Task: estimate the LAK result for neutral nitrogen on the phosphorus site (N_P) in Al5NP4 [I-4] (30-atom cell, chemical potentials of the pure elements) (remark: doubtful: it includes the strain energy of another functional's geometry).
Answer: energy of formation -0.23 eV

Q: What does r²SCAN+rVV10 give for a neutral Sn-on-Pb antisite (site 1 of 2) in Pb3SnS4 [R-3m] (32-atom cell, from the pure elements) (remark: doubtful: it includes the strain energy of another functional's geometry)?
A: The energy of formation is 0.51 eV.

Task: estimate the r²SCAN+rVV10 result for neutral germanium on the magnesium site (Ge_Mg) in MgY2GeO6 [R-3] (40-atom cell, chemical potentials of the pure elements).
Answer: energy of formation 6.02 eV

Q: What does r²SCAN+rVV10 give for a neutral C interstitial in Au2Cu2Sn3Bi [P3m1] (32-atom cell, from the pure elements) (remark: doubtful)?
A: The energy of formation is 3.84 eV.

Q: What does r²SCAN+SOC give for a neutral cadmium-site vacancy (V_Cd) in CdSiAs2 [P-4m2] (32-atom cell, chemical potentials of the pure elements) (remark: doubtful: it includes the strain energy of another functional's geometry)?
A: The energy of formation is 1.01 eV.

Task: estimate the BEEF-vdW result for a neutral Co vacancy in CoNi3Cu4 [Cmm2] (32-atom cell, from the pure elements) (remark: doubtful: it includes the strain energy of another functional's geometry).
Answer: energy of formation 0.56 eV

Task: estimate the r²SCAN result for a neutral nickel interstitial (Ni_i) in Y3PdNiCuAl3 [P3] (27-atom cell, chemical potentials of the pure elements).
Answer: energy of formation 1.11 eV

Task: estimate the r²SCAN result for a neutral Pt-on-Co antisite in FeCo2PtNi4 [P4mm] (32-atom cell, from the pure elements).
Answer: energy of formation -0.17 eV

Q: What does rVV10 give for neutral sulfur on the molybdenum site (S_Mo) (next to 3 S and 3 Se) in WMo2S3Se3 [P3m1] (36-atom cell, chemical potentials of the pure elements)?
A: The energy of formation is 5.31 eV.

Task: estimate the HSE result for a neutral iridium-site vacancy (V_Ir) in LaIrIn4 [Pmma] (24-atom cell, chemical potentials of the pure elements) (remark: doubtful: it includes the strain energy of another functional's geometry).
Answer: energy of formation 1.76 eV

Q: What does SevenNet-0 (machine-learned potential) give for a neutral nitrogen-site vacancy (V_N) (site 2 of 2) in Zr3N2 [R3m] (N-rich environment, 35 atoms per supercell)?
A: The energy of formation is 2.87 eV.

Q: What does HSE give for a neutral titanium-site vacancy (V_Ti) (site 2 of 3) in Ti5TaC5 [P-1] (33-atom cell, chemical potentials of the pure elements) (remark: doubtful: it includes the strain energy of another functional's geometry)?
A: The energy of formation is 7.40 eV.